1. Ca5Pd2Si (I4/mcm, No. 140): DFT-r2SCAN average partial charge on calcium by Bader partitioning 1.27 e, average partial charge on palladium by Bader partitioning -1.85 e, average partial charge on silicon by Bader partitioning -2.60 e
2. Si3O2Cl8 (Pnma, No. 62): r²SCAN+rVV10 average partial charge on silicon by Bader partitioning 3.15 e, average partial charge on oxygen by Bader partitioning -1.68 e, average partial charge on chlorine by Bader partitioning -0.76 e
3. C20H23N3O7 (P1): r²SCAN+rVV10 average partial charge on carbon by Bader partitioning 0.38 e, average partial charge on hydrogen by Bader partitioning 0.21 e, average partial charge on oxygen by Bader partitioning -1.25 e, average partial charge on nitrogen by Bader partitioning -1.27 e
4. Pr2MoB2O9 (P-1, No. 2): DFT-r2SCAN average partial charge on praseodymium by Bader partitioning 2.34 e, average partial charge on molybdenum by Bader partitioning 2.74 e, average partial charge on boron by Bader partitioning 2.42 e, average partial charge on oxygen by Bader partitioning -1.36 e
5. C20H32CoN6O12 (P-1): r²SCAN+rVV10 average partial charge on nitrogen by Bader partitioning -0.58 e, average partial charge on hydrogen by Bader partitioning 0.22 e, average partial charge on cobalt by Bader partitioning 1.42 e, average partial charge on carbon by Bader partitioning 0.30 e, average partial charge on oxygen by Bader partitioning -0.91 e
6. VW (P4/nmm, No. 129): DFT-r2SCAN average partial charge on vanadium by Bader partitioning 0.52 e, average partial charge on tungsten by Bader partitioning -0.52 e
7. K2U(PO4)2 (P-3, No. 147): r²SCAN+U average partial charge on potassium by Bader partitioning 0.89 e, average partial charge on uranium by Bader partitioning 2.79 e, average partial charge on phosphorus by Bader partitioning 3.87 e, average partial charge on oxygen by Bader partitioning -1.54 e
8. BaPd3AsP (Cmcm, No. 63): DFT-r2SCAN average partial charge on barium by Bader partitioning 1.38 e, average partial charge on palladium by Bader partitioning -0.32 e, average partial charge on arsenic by Bader partitioning -0.32 e, average partial charge on phosphorus by Bader partitioning -0.10 e
9. Ti2C (dititanium carbide) (Fd-3m, No. 227): DFT-r2SCAN average partial charge on titanium by Bader partitioning 1.10 e, average partial charge on carbon by Bader partitioning -2.20 e
10. Ni3Rh3S8 (R-3m, No. 166): DFT-r2SCAN average partial charge on nickel by Bader partitioning 0.65 e, average partial charge on rhodium by Bader partitioning 0.61 e, average partial charge on sulfur by Bader partitioning -0.47 e
11. Sr2FeUO6 (P21/c, No. 14): r²SCAN+U average partial charge on strontium by Bader partitioning 1.63 e, average partial charge on iron by Bader partitioning 1.50 e, average partial charge on uranium by Bader partitioning 2.91 e, average partial charge on oxygen by Bader partitioning -1.28 e
12. AgMnI4 (I-4, No. 82): r²SCAN+U+rVV10 average partial charge on silver by Bader partitioning 0.35 e, average partial charge on manganese by Bader partitioning 1.15 e, average partial charge on iodine by Bader partitioning -0.37 e
13. VCu3Au12 (P4/mmm): DFT-r2SCAN average partial charge on vanadium by Bader partitioning 1.24 e, average partial charge on copper by Bader partitioning 0.42 e, average partial charge on gold by Bader partitioning -0.21 e
14. CsRbCdGe (Amm2, No. 38): DFT-r2SCAN average partial charge on cesium by Bader partitioning 0.65 e, average partial charge on rubidium by Bader partitioning 0.72 e, average partial charge on cadmium by Bader partitioning -0.24 e, average partial charge on germanium by Bader partitioning -1.13 e
15. TiReSi (P-62m): DFT-r2SCAN average partial charge on titanium by Bader partitioning 1.45 e, average partial charge on rhenium by Bader partitioning -1.02 e, average partial charge on silicon by Bader partitioning -0.43 e
16. TaNb2Fe (I4/mmm, No. 139): DFT-r2SCAN average partial charge on tantalum by Bader partitioning 0.25 e, average partial charge on niobium by Bader partitioning 0.25 e, average partial charge on iron by Bader partitioning -0.75 e
17. V6O5F19 (P1): r²SCAN+U+rVV10 average partial charge on vanadium by Bader partitioning 2.49 e, average partial charge on oxygen by Bader partitioning -0.79 e, average partial charge on fluorine by Bader partitioning -0.58 e
18. C6H6N6O3 (P21/m, No. 11): r²SCAN+rVV10 average partial charge on carbon by Bader partitioning 0.56 e, average partial charge on hydrogen by Bader partitioning 0.08 e, average partial charge on oxygen by Bader partitioning -0.39 e, average partial charge on nitrogen by Bader partitioning -0.45 e
19. Cu5Au6Zn (Immm, No. 71): DFT-r2SCAN average partial charge on copper by Bader partitioning 0.36 e, average partial charge on gold by Bader partitioning -0.41 e, average partial charge on zinc by Bader partitioning 0.65 e
20. BaZnGa (P-6m2, No. 187): DFT-r2SCAN average partial charge on barium by Bader partitioning 1.20 e, average partial charge on zinc by Bader partitioning -0.46 e, average partial charge on gallium by Bader partitioning -0.74 e
21. La2Pd2Ag3 (C2/m, No. 12): DFT-r2SCAN average partial charge on lanthanum by Bader partitioning 1.48 e, average partial charge on palladium by Bader partitioning -0.95 e, average partial charge on silver by Bader partitioning -0.36 e
22. LaPdAl2 (Cmcm, No. 63): DFT-r2SCAN average partial charge on lanthanum by Bader partitioning 1.39 e, average partial charge on palladium by Bader partitioning -3.12 e, average partial charge on aluminum by Bader partitioning 0.87 e
23. MgFeCoP2 (I-4m2, No. 119): DFT-r2SCAN average partial charge on magnesium by Bader partitioning 1.67 e, average partial charge on iron by Bader partitioning 0.05 e, average partial charge on cobalt by Bader partitioning -0.12 e, average partial charge on phosphorus by Bader partitioning -0.80 e
24. Zr4Fe4Si7 (I4/mmm): DFT-r2SCAN average partial charge on zirconium by Bader partitioning 1.40 e, average partial charge on iron by Bader partitioning -0.27 e, average partial charge on silicon by Bader partitioning -0.64 e
25. Co(OH)F (cobalt fluoride hydroxide) (R3m, No. 160): r²SCAN+U+rVV10 average partial charge on cobalt by Bader partitioning 1.47 e, average partial charge on oxygen by Bader partitioning -1.30 e, average partial charge on hydrogen by Bader partitioning 0.64 e, average partial charge on fluorine by Bader partitioning -0.80 e
26. La2ZrIr4Ga3 (P-4m2, No. 115): DFT-r2SCAN average partial charge on lanthanum by Bader partitioning 1.62 e, average partial charge on zirconium by Bader partitioning 1.57 e, average partial charge on iridium by Bader partitioning -1.42 e, average partial charge on gallium by Bader partitioning 0.29 e
27. Sr7Al13 (P-3m1): DFT-r2SCAN average partial charge on strontium by Bader partitioning 1.23 e, average partial charge on aluminum by Bader partitioning -0.66 e
28. HfTiRh (P4/nmm): DFT-r2SCAN average partial charge on titanium by Bader partitioning 0.88 e, average partial charge on rhodium by Bader partitioning -1.62 e
29. YbPdH3 (Pm-3m, No. 221): DFT-r2SCAN average partial charge on ytterbium by Bader partitioning 1.50 e, average partial charge on palladium by Bader partitioning -0.43 e, average partial charge on hydrogen by Bader partitioning -0.36 e
30. C15H15NSe2 (P-1): r²SCAN+rVV10 average partial charge on carbon by Bader partitioning 0.00 e, average partial charge on hydrogen by Bader partitioning 0.07 e, average partial charge on nitrogen by Bader partitioning -1.32 e, average partial charge on selenium by Bader partitioning 0.14 e
31. Rb2NpO4 (I4/mmm, No. 139): r²SCAN+U average partial charge on rubidium by Bader partitioning 0.86 e, average partial charge on neptunium by Bader partitioning 2.81 e, average partial charge on oxygen by Bader partitioning -1.13 e
32. K3NbO3S (P21/m): DFT-r2SCAN average partial charge on potassium by Bader partitioning 0.85 e, average partial charge on niobium by Bader partitioning 2.46 e, average partial charge on oxygen by Bader partitioning -1.24 e, average partial charge on sulfur by Bader partitioning -1.29 e